Calculated properties

[RPBE ΔSCF on r²SCAN+rVV10 geometries] bare RuAl(110), F atom (bonded to Ta, and to Al of the surface) of intact adsorbed TaF5, coverage 1.00 per nm² (remark: not checked against measurements): core-level F 1s binding-energy shift (relative to F bonded to Ta in gaseous TaF5, 1.84 Å from its heavy neighbour, after adding the adsorbate-free surface's work function) = -4.01 eV
[r²SCAN ΔSCF on r²SCAN+rVV10 geometries] clean Cu(111), F atom (bonded to 3 Cu of the surface; one of 2 alike) of reacted F2 (split into 2 × F (on Cu)), coverage 1.14 per nm² (remark: not checked against measurements; other products may be lower): core-level F 1s binding-energy shift (relative to F bonded to F in gaseous F2, after adding the adsorbate-free surface's work function) = -8.88 eV, initial-state part of the F 1s shift (relative to F bonded to F in gaseous F2, after adding the adsorbate-free surface's work function) = -3.90 eV, final-state (screening) part of the F 1s shift (relative to F bonded to F in gaseous F2, after adding the adsorbate-free surface's work function) = -4.98 eV
[PBEsol ΔSCF on r²SCAN+rVV10 geometries] clean W(110), F atom (bonded to Mo, and to 2 W of the surface) of intact adsorbed MoF6, coverage 0.88 per nm² (remark: not checked against measurements; partly dissociated, with a bond stretched by over 18%; at best metastable, as a reacted form is lower): core-level F 1s binding-energy shift (relative to F bonded to Mo in gaseous MoF6, after adding the adsorbate-free surface's work function) = -3.20 eV
[HSE06 ΔSCF on r²SCAN+rVV10 geometries] hydroxylated (0001) surface of α-Al2O3 with a bridging OH density of 15.3 nm⁻², F atom (bonded to Ti; one of 2 alike) of intact adsorbed TiF4, coverage 0.73 per nm² (remark: not checked against measurements): core-level F 1s binding-energy shift (relative to F bonded to Ti in gaseous TiF4) = -3.35 eV
[HSE06 ΔSCF on r²SCAN geometries] 4H-silicon carbide, O_i-F_i pair, 4H polytype, charge +1, on the C site with 4 Si at 1.88 to 1.90 Å, atom: F with 1 C at 1.46 Å and 1 Si at 1.92 Å, part of the defect (remark: such values missed their lab check, which had only other elements): core-level F 1s binding-energy shift (relative to F on C's site at charge +1) = 0.09 eV
[HSE06 ΔSCF on r²SCAN+rVV10 geometries] amorphous SiO2 with 4.1 OH per nm², F atom (bonded to Si of the surface) of reacted F2 (split into F (on Si) and FHO (with OH from the slab, with no bond to the surface)), coverage 0.69 per nm² (remark: not checked against measurements; one small patch, and a learned potential made the glass; the surface is metastable, as it has a lower form; other products may be lower): core-level F 1s binding-energy shift (relative to F bonded to F in gaseous F2) = -4.33 eV
[r²SCAN ΔSCF on r²SCAN+rVV10 geometries] hydroxylated monoclinic HfO2(-111), with 2.3 terminal OH and 2.3 bridging OH per nm², F atom (bonded to C; F-C 1.36 Å; one of 4 alike) of intact adsorbed hexafluorobutadiene, coverage 0.76 per nm² (remark: not checked against measurements; a bond of the surface opens): core-level F 1s binding-energy shift (relative to F bonded to C in gaseous C4F6, 1.35 Å from its heavy neighbour) = -2.05 eV, initial-state part of the F 1s shift (relative to F bonded to C in gaseous C4F6, 1.35 Å from its heavy neighbour) = -0.82 eV, final-state (screening) part of the F 1s shift (relative to F bonded to C in gaseous C4F6, 1.35 Å from its heavy neighbour) = -1.23 eV
[RPBE ΔSCF on r²SCAN+rVV10 geometries] clean NiAl(110), F atom (bonded to Si, and to Al of the surface) of intact adsorbed SiMe3F, coverage 1.08 per nm² (remark: not checked against measurements; the hole is probably overscreened in this small cell): core-level F 1s binding-energy shift (relative to F bonded to Si in gaseous SiMe3F, after adding the adsorbate-free surface's work function) = -0.28 eV